YMn2GeSi (No. 107)
functional: LDA
net magnetic moment μ: 0.7 μB per atom

La2Ir3Ga (No. 166)
functional: HISS
calculated band gap: 0.0 eV

K2NaBi (No. 216)
functional: r²SCAN
electron band mass: 0.08 mₑ

Al2TeSe (R3m)
functional: HSE06+D3(BJ)
calculated band gap: 1.7 eV

ScSn2TaO6 (No. 38)
functional: PBEsol
heat of formation: -2.4 eV per atom

BaAuP (No. 109), cell parameters taken from BaAgP
functional: PBEsol
average nearest-neighbour interatomic distance: 2.803 Å
average nearest-neighbor distance at the 3-coordinate Au site: 2.550 Å

Mg2STe (No. 156), biaxial ε∥ = +1.5%, (0001) plane
functional: r²SCAN
mean atomic volume: 28 Å³ per atom

AuPd2Zn (No. 139)
functional: HSE06
DOS within ~0.2 eV of EF: 0.196 states/eV per atom
mean Fermi speed: 11.55 10⁵ m/s

BaSrPCl (No. 160)
functional: HSE06
heat of formation: -1.8 eV per atom

SrRu2GaAs (No. 107)
functional: r²SCAN
DOS within ~0.4 eV of EF: 0.419 states/eV per atom
maximum phonon frequency at Γ (simulation cell): 282.0 cm^-1

Mg2V2O7 (No. 2), biaxial ε∥ = -1%, (010) plane
functional: r²SCAN
elastic strain energy: 1.373 meV atom⁻¹
mean in-plane stress (negative in compression): -1.833 GPa

Pb5S2Se3 (No. 139), biaxial ε∥ = -1.5%, (001) plane
functional: mBEEF
mean atomic volume: 28 Å³ per atom

Ti4InSnC2 (P-6m2)
functional: SCAN
heat of formation: -0.8 eV per atom

Sr3GaO (Pm-3m)
functional: PBEsol
Poisson's ratio (Hill): 0.296
longitudinal wave velocity of the polycrystalline aggregate: 3.974 km/s
aggregate shear-wave velocity VS: 2.140 km/s
θD from the mean sound velocity: 239.5 K

Co2HfSi2 (No. 139), biaxial ε∥ = -2%, (110) plane
functional: r²SCAN
mean atomic volume: 13 Å³ per atom

Y2Ir3Zn (No. 166)
functional: r²SCAN
DOS within ~0.2 eV of EF: 0.632 states/eV per atom
Drude plasma energy ħω_p averaged over directions: 3.761 eV
basal-plane Drude plasma energy ħω_p: 3.541 eV
ωp ∥ c: 4.165 eV
direction-averaged resistivity scaling figure of merit (ρ0λ): 14.47 10⁻¹⁶ Ω m²
resistivity–mean free path product in the basal plane: 15.08 10⁻¹⁶ Ω m²